First-principles data

[rev-vdW-DF2//r²SCAN+rVV10] CoCp2 adsorbed on bare β-Si3N4(0001), coverage 0.67 per nm², intact (remark: not checked against measurements; partly dissociated, with a bond stretched by over 18%; the surface is metastable, as it has a lower form): adsorption energy E_ads (negative = exothermic) = -3.90 eV
[rev-vdW-DF2//r²SCAN+rVV10] OH adsorbed on fluorinated monoclinic ZrO2(001), with 7.5 bridging F per nm², coverage 0.93 per nm², intact (remark: not checked against measurements): adsorption energy E_ads (negative = exothermic) = -1.37 eV
[RPBE//rev-vdW-DF2] HCOOH adsorbed on Mo(110) precovered with 2.7 CH2CHCH2 per nm², 1.12 nm² cell (remark: the same calculation in rev-vdW-DF2 missed its lab check on clean surfaces): E_ads (negative if bound) = -0.34 eV, ΔΔE_ads vs. clean surface (positive = weaker binding) = 0.34 eV
[rev-vdW-DF2] SiCl₄ on Co/Si-terminated CoSi(100) with 20.5 preadsorbed Co atoms/nm², slab area 1.17 × 10⁻¹⁴ cm² per cell (remark: this method missed its lab check on clean surfaces): E_ads (negative if bound) = -0.62 eV, ΔΔE_ads vs. clean surface (positive = weaker binding) = 0.01 eV